Calculated properties

At the HSE06 + spin-orbit coupling level, CB electrons in Hf5Ba6S16 (I4/mmm) shows a Seebeck coefficient at 600 K (doping 1e+18 per cm³) of -469 μV/K, a Seebeck coefficient at 600 K (doping 1e+19 per cm³) of -273 μV/K and a Seebeck coefficient at 600 K (doping 1e+20 per cm³) of -104 μV/K.

According to HSE06 + spin-orbit coupling, CB electrons in LaSe2 (lanthanum diselenide) (P2_1/c) has a Seebeck coefficient at 900 K (doping 1e+18 per cm³) of -21 μV/K, a Seebeck coefficient at 900 K (doping 1e+19 per cm³) of -295 μV/K and a Seebeck coefficient at 900 K (doping 1e+20 per cm³) of -142 μV/K.

At the HSE06 hybrid DFT level, the Si 2p3/2 core level of tetragonal tungsten disilicide (I4/mmm) (remark: The crystal has few states at the Fermi level, so the lifted electron may raise that level in the supercell, and the energy with it. In r2SCAN such crystals' lines lay up to 0.8 eV above those with the electron taken out) shows a binding energy from the Fermi level of 100.01 eV.

At the r²SCAN+U level, MoWCr2Ba4O12 (R-3m) shows an energy above hull of 23 meV/atom and a density of 7.19 g/cm³.

At the r²SCAN+rVV10 level, Y2CaTe4 (Imma) (remark: without LO-TO splitting) shows a highest zone-center phonon frequency of 206 cm⁻¹.

At the HSE06 + spin-orbit coupling level, CB electrons in Rb3B12H12Cl (R-3m) shows a highest power factor over relaxation time (300 K) of 2.8 ×10¹⁰ W/(m K² s), a highest power factor over relaxation time (600 K) of 9.9 ×10¹⁰ W/(m K² s) and a highest power factor over relaxation time (900 K) of 20 ×10¹⁰ W/(m K² s).

According to r²SCAN + spin-orbit coupling, hole carriers in Ca2Ba3Si2N6 (C2/c) has a Seebeck coefficient at 900 K (doping 1e+18 per cm³) of 734 μV/K, a Seebeck coefficient at 900 K (doping 1e+19 per cm³) of 535 μV/K, a Seebeck coefficient at 900 K (doping 1e+20 per cm³) of 338 μV/K and a Seebeck coefficient at 900 K (doping 1e+21 per cm³) of 152 μV/K.

At the HSE06 + spin-orbit coupling level, hole carriers in In3ScY2Se6 (C2/m) shows a highest power factor over relaxation time (300 K) of 2.3 ×10¹⁰ W/(m K² s), a highest power factor over relaxation time (600 K) of 6.2 ×10¹⁰ W/(m K² s) and a highest power factor over relaxation time (900 K) of 11 ×10¹⁰ W/(m K² s).